Simulation summary

With linear response in PBEsol, with spin-orbit coupling, we obtain for La2ZnBi4 (P-4m2) an e-ph coupling parameter in the presence of spin-orbit interaction of 0.37.